Calculated properties

| crystal | symmetry | case | theory | result |
|---|---|---|---|---|
| Tl4Al3Si3O12Cl | P-43n, No. 218 | - | r2SCAN meta-GGA | volume 17.9 Å³/atom |
| ThGeTe4 | Cmc21, No. 36 | - | derived from a calculation of effective masses (r2SCAN on HSE06+D3's structure, without spin-orbit coupling) | mean hole mass within the layers in r2SCAN 1.22 mₑ |
| Sc2TcZn | Fm-3m, No. 225 | - | linear response in PBEsol | electron-phonon coupling λ 0.47 |
| V2MoRh9 | R3m, No. 160 | - | r2SCAN meta-GGA | volume 13.6 Å³/atom |
| NaBr2Cl | P4/mmm, No. 123 | - | r2SCAN+rVV10 | volume 31.4 Å³/atom |
| BaSbO3 | R-3, No. 148 | gap: HSE06, wavelength: 589, thickness: 500 | r2SCAN+rVV10 with independent particles and HSE06's gap, at long wavelengths | long-wave refractive index by independent particles 2.36; long-wave birefringence by independent particles 0.015 |
| Sr2Zn3 | Immm, No. 71 | wavelength: 555, thickness: 10 | DFT (PBEsol) | yellowness b* 11; chroma C* 11; share of sunlight that a flat surface absorbs 34 %; transmittance of daylight through a film 10 nm thick 37 %; width of the hyperbolic range of photon energy 0.00 eV; contrast of the reflectance between polarisations at 555 nm 27 points |
| NaSr4B3N6 | Im-3m, No. 229 | - | r2SCAN, of the electrons alone, at long wavelengths | refractive index 1.954; birefringence 0.000 |
| NiCuAl3 | P3m1, No. 156 | - | isotropic Eliashberg theory in PBEsol | superconducting temperature by isotropic Eliashberg theory 0.0 K |
| PbAcTe | I4/mmm, No. 139 | - | r2SCAN, from the optical spectrum | plasma energy of the free electrons 4.51 eV |
| Li2WO3(TeO3) | R3, No. 146 | - | HSE06 hybrid DFT | calculated band gap 4.48 eV |
| KNi3Sn5 | P6/mmm, No. 191 | - | DFT (PBE) | volume 24.9 Å³/atom |
| silver hexacyanoiridate | Cm, No. 8 | - | r2SCAN meta-GGA | formation energy 0.35 eV/atom |
| Ti3Re2Ni | P-3m1, No. 164 | - | r2SCAN meta-GGA | density 10.99 g/cm³; cohesive energy 6.08 eV/atom; states at Fermi level 0.475 per eV per atom |
| Ca2Pd | Pnma, No. 62 | - | r2SCAN meta-GGA | volume 30.7 Å³/atom |
| Ca4Ga3Al3O13 | P-43n, No. 218 | - | r2SCAN meta-GGA | electronic permittivity 2.73; lowest optical vibration at Γ 58 cm⁻¹; highest vibration at Γ, with the longitudinal shift 852 cm⁻¹; mean frequency of the polar vibrations 206 cm⁻¹ |